transition-state theory on r2SCAN+rVV10 gives the reaction [C2H2N3]* + MoCl5 → Cl* + [C2H2N3]MoCl4 at a full inhibitor layer of 1,2,4-triazole (bound by triazole + NH2* → C2H2N3* + NH3; 3.4 per nm²), less one molecule per cell, on amorphous Si3N4 surface with 4.3 NH2 nm⁻² and 4.3 NH nm⁻² (1.16 nm² cell, gas at 10 Pa) (remark: not checked against measurements; its edge-sharing tetrahedra may be unusually reactive; one patch of a glass that a learned potential made; the slab has a lower form; with estimated vibrations) a log10 of the first-order pre-exponential factor for reaction of the adsorbed species in s⁻¹ at 400 °C of 13.2 and a log10(k/s⁻¹) from the adsorbed state at 400 °C of -2.4.

r2SCAN+rVV10 gives a surface Zr atom (bonded to 7 O; 1.6 Å below the adsorbate-free surface's top heavy atom) beside reacted H2S (split into SH (on Zr) and H (on O)) on hydroxylated (-111) face of monoclinic-phase ZrO2 bearing 4.5 bridging OH groups per square nanometer (coverage 0.75 per nm²) (remark: other products may be lower) a smallest bond length d(Zr–O) of 2.05 Å and a d_max(Zr–O) of 2.34 Å.

r2SCAN+rVV10//rev-vdW-DF2 predicts that the reaction CH3COH* → CH2COH* + H* on Rh(111) (remark: not checked against measurements; the slab's lower magnetic state isn't used) has a reaction energy with each species adsorbed separately of -0.20 eV.

harmonic transition-state theory on rev-vdW-DF2 predicts that CHCHC* → CHC* + CH* on Ni-terminated δ-Ni2Si(100) (lattice parameters b < a < c) (remark: this method missed its lab check on barriers) has a lg(k_fwd/s⁻¹) at 200 °C of -6.1, a lg(k_fwd/s⁻¹) at 300 °C of -2.6, a lg(k_fwd/s⁻¹) at 400 °C of -0.1 and a log10 kb (s⁻¹ per site, unit coverages) at 300 °C of 5.6.